Calculated properties

SevenNet-0 (machine-learned potential) run on Pb5Te3SSe [Cm] finished: formation energy from the elements = -0.48 eV atom⁻¹
DFT (r2SCAN) run on Au₂CrInO₄ [C2/m, No. 12] (remark: not the ground state) finished: formation energy from the elements = -1.33 eV atom⁻¹
r2SCAN+rVV10 run on SnGe9 [I-4m2] finished: formation energy from the elements = 0.03 eV atom⁻¹
RPA@r2SCAN run on Ti4ZnPd [Cmmm] finished: formation energy from the elements = -0.32 eV atom⁻¹
DFT-LDA run on Nb₃CON [Imm2, No. 44] (remark: doubtful: it includes the strain energy of another functional's geometry) finished: formation energy from the elements = -1.42 eV atom⁻¹
DFT (r2SCAN) run on ordered AlSnSe₁.₅S₀.₅ [Fmm2, No. 42] finished: formation energy from the elements = -0.71 eV atom⁻¹
WC run on Mo₇Rh [P4/mmm, No. 123] (remark: doubtful: it includes the strain energy of another functional's geometry) finished: formation energy from the elements = 0.07 eV atom⁻¹
mBEEF run on Cr₂AlB [P6₃/mmc, No. 194] finished: formation energy from the elements = 0.08 eV atom⁻¹
DFT (PBEsol) run on KBO2 [C2/m] finished: formation energy from the elements = -2.30 eV atom⁻¹ [expt.: KBO2 (R-3c): formation enthalpy -2.543 eV/atom (298.15 K)]
DFT (r2SCAN) run on AlIn3Se4 [Pm-3m] finished: formation energy from the elements = -0.49 eV atom⁻¹
MACE-MPA-0 (machine-learned potential) run on Y₂NiAuC [P4/mmm, No. 123] finished: formation energy from the elements = -0.59 eV atom⁻¹
DFT (r2SCAN) run on HfTiTaPd [P4mm] finished: formation energy from the elements = -0.32 eV atom⁻¹
DFT (r2SCAN) run on TaRuPtNi [Pmmm, No. 47] finished: formation energy from the elements = -0.50 eV atom⁻¹
r2SCAN+SOC run on Ba₂AgAuAsP [Cm, No. 8] (remark: doubtful: it includes the strain energy of another functional's geometry) finished: formation energy from the elements = -0.99 eV atom⁻¹
DFT (PBEsol) run on Ta₂W₂Mo [I4mm, No. 107] finished: formation energy from the elements = -0.13 eV atom⁻¹
DFT (r2SCAN) run on MnFeB₂ [Imm2, No. 44] finished: formation energy from the elements = -0.03 eV atom⁻¹
hybrid DFT (HSE06) run on WSi5C6 [P3m1] finished: formation energy from the elements = -0.07 eV atom⁻¹
r2SCAN+D3(BJ)-ATM+SOC run on ordered In₀.₂Sc₀.₄Al₀.₄N [Imm2, No. 44] (remark: doubtful: it includes the strain energy of another functional's geometry) finished: formation energy from the elements = -1.38 eV atom⁻¹
DFT-LDA run on Ca₂GeO₄ [Ama2, No. 40] (remark: doubtful: it includes the strain energy of another functional's geometry) finished: formation energy from the elements = -2.85 eV atom⁻¹
hybrid DFT (HSE06) run on LaCa [R-3m] (remark: doubtful: it includes the strain energy of another functional's geometry) finished: formation energy from the elements = 0.09 eV atom⁻¹
hybrid DFT (HSE06) run on TiRuRhIn [F-43m, No. 216] (remark: doubtful: it includes the strain energy of another functional's geometry) finished: formation energy from the elements = -0.82 eV atom⁻¹
SOGGA11 run on Ta₆W₄CuRh [I4/mmm, No. 139] finished: formation energy from the elements = -0.13 eV atom⁻¹
MS2 run on Ag₆InSb [P-6m2, No. 187] (remark: doubtful: it includes the strain energy of another functional's geometry) finished: formation energy from the elements = -0.03 eV atom⁻¹
TPSS run on Cd3HgSSeTe2 [Cm] (remark: doubtful: it includes the strain energy of another functional's geometry) finished: formation energy from the elements = -0.38 eV atom⁻¹